Simulation summary

We ran DFT-r2SCAN on Hf2MoNi in Fm-3m and found that its Bader partial charge averaged over Hf sites is 1.23 e, its Bader partial charge averaged over Mo sites is -1.30 e and its Bader partial charge averaged over Ni sites is -1.16 e.
We ran DFT-r2SCAN on PtCu2Sn4 in R-3m and found that its Bader partial charge averaged over Pt sites is -1.14 e, its Bader partial charge averaged over Cu sites is -0.20 e and its Bader partial charge averaged over Sn sites is 0.38 e.
When K3Ta2AsSe11 in Cc is calculated with r2SCAN+rVV10, the Bader partial charge averaged over K sites is 0.84 e, the Bader partial charge averaged over Ta sites is 1.86 e, the Bader partial charge averaged over As sites is 0.44 e and the Bader partial charge averaged over Se sites is -0.61 e.
We ran DFT-r2SCAN on LiPb2SbS4 in Imma and found that its Bader partial charge averaged over Li sites is 0.91 e, its Bader partial charge averaged over Pb sites is 1.04 e, its Bader partial charge averaged over Sb sites is 1.26 e and its Bader partial charge averaged over S sites is -1.06 e.
When CrMnIr6 in P-6m2 is calculated with DFT-r2SCAN, the Bader partial charge averaged over Cr sites is 1.12 e, the Bader partial charge averaged over Mn sites is 0.99 e and the Bader partial charge averaged over Ir sites is -0.35 e.
When MoNi4Rh in F-43m is calculated with DFT-r2SCAN, the Bader partial charge averaged over Mo sites is 0.95 e, the Bader partial charge averaged over Ni sites is -0.14 e and the Bader partial charge averaged over Rh sites is -0.38 e.
When La2Rh3Au4 in Fmmm is calculated with DFT-r2SCAN, the Bader partial charge averaged over La sites is 1.63 e, the Bader partial charge averaged over Rh sites is -0.33 e and the Bader partial charge averaged over Au sites is -0.57 e.
When Cs3LaPu2Te6 in C2/m is calculated with r2SCAN+rVV10, the Bader partial charge averaged over Cs sites is 0.76 e, the Bader partial charge averaged over La sites is 1.76 e, the Bader partial charge averaged over Pu sites is 1.63 e and the Bader partial charge averaged over Te sites is -1.22 e.